Relaxed structures from a DFT study of the aqueous cleavage of the Si-Ge bond of Si(GeH3)(OH)2-GeH3 (a cluster model of SiGe) by HF; 6 further explicit waters

They can include metastable forms and fragments. Learned potentials proposed many of the starting structures.

The reactants' complex (1 F, 2 Ge, 21 H, 8 O and 1 Si atoms, singlet), relaxed in B3LYP-D4 in a continuum of water:
33
pbc="F F F"
O -0.006 0.511 -1.801
Si -0.572 -1.029 -1.54
O -0.218 -1.547 -0.001
Ge 0.671 -2.468 -2.983
Ge -2.952 -1.065 -1.841
F -1.644 2.433 -1.093
O 2.337 1.201 -0.388
O 2.309 -1.224 1.018
O -1.268 -0.227 2.081
O 1.29 2.59 1.671
O -1.332 2.339 1.239
O 1.168 0.194 3.146
H -0.613 1.266 -1.584
H -0.694 -1.12 0.763
H 2.185 -2.339 -2.705
H 0.268 -3.942 -2.773
H 0.422 -2.109 -4.462
H -3.366 -0.42 -3.18
H -3.661 -0.299 -0.702
H -3.478 -2.516 -1.83
H 1.675 -0.366 2.516
H 1.555 1.007 -0.952
H 2.5 0.349 0.075
H 1.453 -1.5 0.614
H 2.892 -1.997 0.982
H -1.92 -0.622 2.679
H -1.45 1.4 1.544
H 1.73 2.166 0.881
H 1.741 3.434 1.821
H -0.367 2.534 1.411
H -1.512 2.393 0.006
H -0.422 -0.127 2.602
H 1.279 1.102 2.788

The products' complex (1 F, 2 Ge, 21 H, 8 O and 1 Si atoms, singlet), relaxed in B3LYP-D4 in a continuum of water:
33
pbc="F F F"
O -0.47 0.479 -1.463
Si -1.464 1.351 -0.505
O -1.804 0.605 0.895
Ge -0.728 3.604 -0.261
Ge -3.488 -2.379 0.244
F -2.899 1.384 -1.269
O 1.979 1.275 -1.903
O 0.127 -0.479 2.295
O 3.136 -0.114 0.128
O 2.035 1.518 2.067
O -0.054 -2.223 -1.675
O 1.448 -2.206 0.567
H 0.463 0.807 -1.668
H 2.621 -0.948 0.275
H -1.724 4.406 0.599
H -0.598 4.293 -1.634
H 0.651 3.658 0.428
H -3.084 -1.831 -1.134
H -4.416 -1.377 0.951
H -2.23 -2.617 1.094
H -1.067 0.169 1.429
H 2.315 0.977 -2.762
H 2.489 0.762 -1.226
H 0.555 -1.169 1.736
H 0.789 0.253 2.314
H 0.894 -2.324 -0.25
H 4.071 -0.37 0.11
H 1.611 2.253 1.596
H 2.519 1.017 1.369
H -0.891 -2.704 -1.595
H -0.306 -1.27 -1.629
H 1.756 -3.09 0.819
H -4.235 -3.715 0.057

An intermediate (1 F, 2 Ge, 21 H, 8 O and 1 Si atoms, singlet), relaxed in B3LYP-D4 in a continuum of water:
33
pbc="F F F"
O -0.666 1.4 1.475
Si 0.553 0.215 1.62
O 0.69 -0.943 0.403
Ge 2.219 0.357 3.368
Ge -1.025 -1.221 2.896
F 1.651 1.322 0.695
O -1.505 -1.938 -0.802
O -2.471 0.65 -0.484
O 1.175 2.178 -1.756
O -0.528 -1.179 -3.193
O -1.111 1.262 -2.526
O 1.987 -0.581 -2.035
H -0.353 2.242 1.105
H 1.253 -0.737 -0.383
H 2.308 1.785 3.969
H 1.946 -0.589 4.566
H 3.651 0.021 2.872
H -1.38 -0.652 4.308
H -2.43 -1.509 2.271
H -0.484 -2.65 3.227
H 1.382 3.115 -1.895
H -0.696 -1.688 -0.28
H -1.799 -2.795 -0.462
H -2.343 -0.326 -0.524
H -1.918 0.935 0.284
H -0.229 1.672 -2.215
H 1.347 1.984 -0.802
H -0.865 -1.595 -4.001
H -0.958 -1.639 -2.426
H -0.888 0.342 -2.899
H -1.692 1.072 -1.675
H 1.958 0.387 -2.145
H 1.219 -0.894 -2.558

An intermediate (1 F, 2 Ge, 21 H, 8 O and 1 Si atoms, singlet), relaxed in B3LYP-D4 in a continuum of water:
33
pbc="F F F"
O 0.299 1.311 0.449
Si 1.123 0.446 1.576
O 0.942 -1.169 1.373
Ge 3.396 1.125 1.763
Ge 2.98 -2.163 -0.984
F 0.322 0.783 2.942
O -1.594 -0.905 -1.859
O -1.532 -1.983 0.401
O -2.373 1.877 0.712
O -3.266 -0.466 1.837
O 0.673 0.435 -2.077
O -3.377 0.922 -1.619
H 0.448 1.076 -0.506
H 1.586 -1.595 0.707
H 4.049 1.08 0.369
H 4.167 0.186 2.708
H 3.477 2.565 2.305
H 2.811 -1.146 -2.223
H 2.913 -3.468 -1.9
H 4.572 -2.061 -0.975
H -2.525 2.765 1.07
H -0.718 -0.428 -1.993
H -3.347 1.577 -2.334
H -1.56 -1.37 -0.906
H -0.649 -1.77 0.782
H -2.178 -1.479 0.964
H -1.394 1.765 0.651
H -2.985 0.433 1.542
H -3.085 -0.491 2.789
H 1.474 -0.135 -2.131
H 0.735 1.059 -2.819
H -2.318 -0.175 -1.809
H -3.069 1.397 -0.805
